Relaxed structures from a DFT study of cleavage through a sheet of interstitial H in the (110) plane of GaAs (F-43m); 4.4 H per nm² or 1 per primitive cell of the plane, neutral cell, cut between atomic planes 2.00 Å apart, with Ga and As outermost on both sides

They can include metastable forms, forms that only their symmetry keeps from distorting, and reference structures, such as a clean host or a free molecule. Many lattices were held, and may come from another functional. Learned potentials proposed many of the starting structures, and made any amorphous part.

A slab (7 As, 7 Ga and 1 H atoms), relaxed in r2SCAN with the first 2 atoms held:
15
Lattice="4.0093 0 0 0 5.67 0 0 0 24.5" pbc="T T F"
Ga 4.008 0 12.264
As 2.004 1.417 12.264
As 4.008 4.431 6.011
Ga 2.004 3.245 6.679
Ga 4.008 5.653 8.165
As 2.004 1.41 8.262
As 4.008 4.277 10.236
Ga 2.004 2.854 10.274
Ga 2.004 2.829 14.278
As 4.008 4.245 14.271
Ga 4.008 0.025 16.237
As 2.004 1.427 16.315
As 4.008 4.171 18.206
Ga 2.004 2.743 18.423
H 4.008 5.107 19.393

A slab (7 As, 7 Ga and 1 H atoms), relaxed in r2SCAN with the first 2 atoms held:
15
Lattice="4.0093 0 0 0 5.67 0 0 0 24.5" pbc="T T F"
Ga 4.006 0 12.264
As 2.001 1.417 12.264
As 4.006 4.435 6.003
Ga 2.001 3.25 6.68
Ga 4.006 5.658 8.157
As 2.001 1.416 8.265
As 4.006 4.283 10.228
Ga 2.001 2.857 10.282
Ga 2.001 2.808 14.299
As 4.006 4.244 14.258
As 2.001 1.385 16.278
Ga 4.006 5.593 16.341
As 4.006 4.108 18.231
Ga 2.001 2.748 18.399
H 2.001 1.748 19.584

A slab (7 As, 7 Ga and 1 H atoms), relaxed in r2SCAN with the first 2 atoms held:
15
Lattice="4.0093 0 0 0 5.67 0 0 0 24.5" pbc="T T F"
Ga 0 0 12.264
As 2.005 1.417 12.264
As 3.986 4.415 6.026
Ga 1.981 3.234 6.705
Ga 3.984 5.641 8.178
As 1.98 1.395 8.275
As 3.986 4.265 10.248
Ga 1.978 2.841 10.281
Ga 2.031 2.836 14.262
As 0.023 4.276 14.296
Ga 0.027 0.083 16.304
As 2.031 1.574 16.391
Ga 2.036 3.907 17.327
As 0.032 4.332 18.677
H 0.037 0.11 19.131

A slab (7 As, 7 Ga and 1 H atoms), relaxed in r2SCAN with the first 2 atoms held:
15
Lattice="4.0093 0 0 0 5.67 0 0 0 24.5" pbc="T T F"
Ga 0 0 12.264
As 2.005 1.417 12.264
As 0.027 4.416 6.027
Ga 2.033 3.235 6.706
Ga 0.026 5.643 8.178
As 2.03 1.395 8.275
As 0.021 4.264 10.248
Ga 2.028 2.841 10.281
Ga 1.981 2.838 14.262
As 3.988 4.278 14.297
Ga 3.983 0.085 16.304
As 1.979 1.578 16.392
Ga 1.973 3.911 17.329
As 3.977 4.331 18.679
H 3.971 0.105 19.146

A slab (7 As, 7 Ga and 1 H atoms), relaxed in r2SCAN with the first 2 atoms held:
15
Lattice="4.0093 0 0 0 5.67 0 0 0 24.5" pbc="T T F"
Ga 0 0 12.264
As 2.005 1.417 12.264
As 0.027 4.423 6.011
Ga 2.032 3.235 6.68
Ga 0.026 5.647 8.165
As 2.03 1.402 8.264
As 0.023 4.273 10.236
Ga 2.031 2.851 10.273
Ga 1.98 2.839 14.279
As 3.987 4.248 14.264
Ga 3.979 0.031 16.232
As 1.974 1.412 16.302
H 3.969 3.197 17.165
As 3.975 4.243 18.291
Ga 1.971 2.73 18.464

A slab (7 As, 7 Ga and 1 H atoms, net moment 1 μB), relaxed in r2SCAN with the first 2 atoms held:
15
Lattice="4.0093 0 0 0 5.67 0 0 0 24.5" pbc="T T F"
Ga 4.008 0 12.264
As 2.004 1.417 12.264
As 4.008 4.427 6.013
Ga 2.004 3.243 6.685
Ga 4.008 5.65 8.168
As 2.004 1.407 8.265
As 4.008 4.274 10.237
Ga 2.004 2.851 10.276
Ga 2.004 2.837 14.272
As 4.008 4.252 14.269
Ga 4.008 0.031 16.24
As 2.004 1.434 16.298
As 4.008 4.169 18.182
Ga 2.004 2.745 18.401
H 4.008 5.082 19.386

A slab (7 As, 7 Ga and 1 H atoms, net moment 1 μB), relaxed in r2SCAN with the first 2 atoms held:
15
Lattice="4.0093 0 0 0 5.67 0 0 0 24.5" pbc="T T F"
Ga 0 0 12.264
As 2.005 1.417 12.264
As 0.03 4.422 6.014
Ga 2.035 3.239 6.689
Ga 0.026 5.646 8.167
As 2.031 1.403 8.267
As 0.022 4.274 10.236
Ga 2.029 2.851 10.276
Ga 1.981 2.831 14.284
As 3.988 4.25 14.263
Ga 3.982 0.037 16.232
As 1.977 1.42 16.313
H 3.975 3.219 17.101
As 3.979 4.213 18.264
Ga 1.973 2.727 18.475

A slab (7 As, 7 Ga and 1 H atoms, net moment 1 μB), relaxed in r2SCAN with the first 2 atoms held:
15
Lattice="4.0093 0 0 0 5.67 0 0 0 24.5" pbc="T T F"
Ga 4.006 0 12.264
As 2.001 1.417 12.264
As 3.981 4.431 6.012
Ga 1.975 3.247 6.688
Ga 3.986 5.654 8.165
As 1.981 1.411 8.268
As 3.986 4.278 10.234
Ga 1.978 2.855 10.279
Ga 2.027 2.817 14.284
As 0.021 4.237 14.258
As 2.032 1.407 16.281
Ga 0.028 5.664 16.273
As 0.035 4.114 18.145
Ga 2.04 2.748 18.384
H 2.042 1.822 19.625

A periodic cell of the crystal with a sheet of the guest (7 As, 7 Ga and 1 H atoms), relaxed in r2SCAN with its height free:
15
Lattice="4.0093 0 0 0 5.67 0 -2.0046 -2.835 14.3195" pbc="T T T"
Ga 2.05 2.537 1.012
H 0.521 3.293 1.012
As 3.447 4.599 1.012
Ga 0.087 -0.048 3.164
As 2.098 1.369 3.166
Ga 2.073 2.808 5.166
As 0.074 4.21 5.162
Ga 0.076 -0.029 7.167
As 2.08 1.387 7.166
As 0.076 -1.448 9.178
Ga 2.081 2.806 9.177
Ga 0.068 -0.027 11.178
As 2.079 1.375 11.182
As 0.093 -1.466 13.177
Ga 2.092 2.787 13.18

A periodic cell of the crystal with a sheet of the guest (7 As, 7 Ga and 1 H atoms, net moment 1 μB), relaxed in r2SCAN with its height free:
15
Lattice="4.0093 0 0 0 5.67 0 -2.0046 -2.835 14.0908" pbc="T T T"
Ga 2.005 2.83 1.027
As 0 4.25 1.011
Ga 0 -0.001 3.028
As 2.005 1.415 3.034
Ga 2.005 2.84 5.036
As 0 4.255 5.037
Ga 0 0.005 7.041
As 2.005 1.42 7.041
As 0 -1.42 9.043
Ga 2.005 2.834 9.05
Ga 0 -0.005 11.051
As 2.005 1.415 11.066
As 0 -1.409 13.084
H 2.005 0.007 13.084
Ga 2.005 2.827 13.084

A periodic cell of the crystal with a sheet of the guest (7 As, 7 Ga and 1 H atoms, net moment 0.3 μB), relaxed in r2SCAN with its height free:
15
Lattice="4.0093 0 0 0 5.67 0 -2.0046 -2.835 14.2186" pbc="T T T"
Ga 1.97 2.662 1.018
As -0.034 4.226 1.018
H 1.97 4.433 1.018
Ga -0.034 -0.053 3.073
As 1.97 1.382 3.091
Ga 1.97 2.807 5.112
As -0.034 4.226 5.099
Ga -0.034 -0.027 7.12
As 1.97 1.391 7.12
As -0.034 -1.444 9.135
Ga 1.97 2.808 9.135
Ga -0.034 -0.028 11.143
As 1.97 1.391 11.156
As -0.034 -1.453 13.164
Ga 1.97 2.782 13.181

A periodic cell of the crystal with a sheet of the guest (7 As, 7 Ga and 1 H atoms), relaxed in r2SCAN with its height free:
15
Lattice="4.0093 0 0 0 5.67 0 -2.0046 -2.835 14.5301" pbc="T T T"
As -0.067 4.358 1.211
Ga 1.939 2.998 1.449
Ga -0.091 0.052 3.272
As 1.916 1.461 3.339
As -0.085 4.234 5.264
Ga 1.92 2.822 5.37
Ga -0.086 -0.081 7.303
As 1.92 1.332 7.345
As -0.074 -1.572 9.285
Ga 1.931 2.683 9.388
Ga -0.078 -0.202 11.28
As 1.928 1.208 11.407
As -0.074 -1.795 13.151
Ga 1.931 2.545 13.464
H -0.074 -0.798 14.527

A slab (7 As, 7 Ga and 1 H atoms, net moment 1 μB), relaxed in r2SCAN with the first 2 atoms held:
15
Lattice="4.0093 0 0 0 5.67 0 0 0 25.8" pbc="T T F"
Ga 3.935 5.594 12.347
As 1.93 1.339 12.394
As 3.935 4.348 6.114
Ga 1.93 3.169 6.801
Ga 3.935 5.575 8.265
As 1.93 1.328 8.374
As 3.935 4.189 10.332
Ga 1.93 2.757 10.394
Ga 1.93 2.777 14.393
As 3.935 4.19 14.37
Ga 3.935 5.635 16.349
As 1.93 1.369 16.415
As 3.935 4.105 18.291
Ga 1.93 2.681 18.517
H 3.935 5.027 19.487
